According to PET-OMat-S (machine-learned potential), orthorhombic MgGa₂As₂ in Cmmm (remark: doubtful: it relaxed to a cell whose proportions differ from the given one's by over 8%) has a formation energy of 0.12 eV per atom.

At the DFT (PBEsol) level, antiperovskite Co₃InN shows a formation energy of -0.13 eV per atom.

According to PBE+rVV10L, Sr2HfTiO6 in Amm2 (remark: doubtful: it includes the strain energy of another functional's geometry) has a formation energy of -3.34 eV per atom.

According to r2SCAN meta-GGA, Ca2ZnH6 in I4/mmm has a formation energy of -0.41 eV per atom.

According to DFT-LDA, Au2CuInSn4 in P2/m (remark: doubtful: it includes the strain energy of another functional's geometry) has a formation energy of -0.10 eV per atom.

According to DFT (PBE), PdCuAl4 in P4/mmm has a formation energy of -0.26 eV per atom.

According to r2SCAN meta-GGA, W3MoGeSi7 in I4mm (remark: doubtful: it includes the strain energy of another functional's geometry) has a formation energy of -0.28 eV per atom.

At the DFT-LDA level, tetragonal SrPbBr₄ in P4/nmm (remark: doubtful: it includes the strain energy of another functional's geometry) shows a formation energy of -1.64 eV per atom.

At the rev-vdW-DF2 level, monoclinic PbNiCl₄ in C2/m shows a formation energy of -0.94 eV per atom.

At the r2SCAN meta-GGA level, tetragonal LuPb₂NbO₆ in P4/mmm shows a formation energy of -2.42 eV per atom.

At the LAK level, cubic niobium monophosphide (NbP) in Fm-3m (remark: doubtful: it includes the strain energy of another functional's geometry) shows a formation energy of -0.62 eV per atom.

At the WC level, FeNiB2 in Pmc21 (remark: doubtful: it includes the strain energy of another functional's geometry) shows a formation energy of -0.37 eV per atom.

At the rSCAN level, WZrSe4 in P3m1 (remark: doubtful: it includes the strain energy of another functional's geometry) shows a formation energy of -0.85 eV per atom.

According to DFT (PBE), MgCdB4C4 in P2/m has a formation energy of 0.04 eV per atom.

According to SevenNet-l3i5 (machine-learned potential), tetragonal Sr₂HfRuO₆ in P4/mmm has a formation energy of -2.55 eV per atom.

According to PBE+U, rhombohedral Be₆GdAu₃Al in R-3c has a formation energy of -0.14 eV per atom.

At the DFT (PBE) level, IrPt5GeSi5 in Pm shows a formation energy of -0.58 eV per atom.

According to DFT (PBEsol), cubic Tl₂MgZnH₆ in Fm-3m has a formation energy of 0.16 eV per atom.

At the PET-OMat-S (machine-learned potential) level, half-Heusler niobium iron antimonide shows a formation energy of -0.33 eV per atom.

According to DFT-LDA, rhombohedral YSc₂In₂N₅ in R3m has a formation energy of -1.33 eV per atom.

According to DFT-LDA, rhombohedral Mg₂AsCl in R3m has a formation energy of -0.86 eV per atom.

As measured, MoN (phase not stated) has a formation enthalpy of -17 kcal/mol. At the r2SCAN meta-GGA level, δ2-molybdenum mononitride (remark: doubtful: it includes the strain energy of another functional's geometry) shows a formation energy of -0.22 eV per atom.

At the DFT (PBE) level, trigonal MoW in P3m1 (remark: doubtful: it includes the strain energy of another functional's geometry) shows a formation energy of 0.40 eV per atom.

At the DFT (PBEsol) level, A15 Nb₃Si shows a formation energy of -0.42 eV per atom.

At the r2SCAN+D3(BJ)-ATM level, LuNbO4 in P-4m2 shows a formation energy of -3.25 eV per atom.

According to optB88-vdW, orthorhombic TaTi₃Si₄ in Pmmm (remark: doubtful: it includes the strain energy of another functional's geometry) has a formation energy of -0.37 eV per atom.

According to DFT (PBE), rhombohedral PdCoSe₂ in R-3m has a formation energy of -0.16 eV per atom.

According to PBE+D3(BJ), Sn3N4 in I-43d has a formation energy of 0.15 eV per atom.

At the PET-OMAD-S (machine-learned potential) level, monoclinic WTaSeTe₃ in Pm (remark: doubtful: it includes the strain energy of another functional's geometry) shows a formation energy of -0.29 eV per atom.

At the DFT-LDA level, YScAl2N4 in R-3m shows a formation energy of -1.80 eV per atom.

At the DFT (PBEsol) level, SiSn in Fm-3m shows a formation energy of 0.27 eV per atom.

In the lab, Ta2O5 (phase not stated) shows a formation enthalpy of -488.8 kcal/mol, or -3.028 eV/atom (298 K, combustion calorimetry). According to TPSS, orthorhombic tantalum(V) oxide (Ta₂O₅) in Pmmn (remark: doubtful: it includes the strain energy of another functional's geometry) has a formation energy of -2.82 eV per atom.